According to HSE03, the (11-20) facet of AlPrH6 (R-3m) (slab thickness = 6.3 Å) has a maximum local spin moment of 1.877 Bohr magnetons.
According to HSEsol, the (001) surface of Gd2ZrO5 (Cmcm) (16.3 Å film) has a maximum local spin moment of 6.911 Bohr magnetons.
According to PBEsol+SOC, VTa2O6 (P-31m) has a maximum local spin moment of 2.454 Bohr magnetons and a largest orbital moment magnitude on any atom of 0.078 Bohr magnetons.
At the HSE06 level, the (11-20) facet of CrZnLa2O6 (R-3) (slab thickness = 5.5 Å) (remark: doubtful: the result may have an error that comes from the set-up or the analysis) shows a maximum local spin moment of 1.689 Bohr magnetons.
According to GGA-PBEsol, the (11-20) facet of chromium gallium carbide (Cr2GaC) (R3m) (slab thickness = 5.6 Å) (remark: doubtful: differences from other cells or methods may come from unequal k-meshes, smearings or other settings) has a maximum local spin moment of 1.867 Bohr magnetons.
According to HSE06, the (101) surface of Cu2CoBr4 (I-42m) (9.9 Å film) has a maximum local spin moment of 2.645 Bohr magnetons.
According to r²SCAN, a V(P)⁰ center (site 3 of 4) in Al2InBP4 (Cm) (32-atom simulation cell) has a maximum local spin moment of 0.185 Bohr magnetons.
At the r²SCAN+rVV10 level, the (001) facet of CrCa3N3 (Cmcm) (slab thickness = 7.5 Å) shows a maximum local spin moment of 0.743 Bohr magnetons.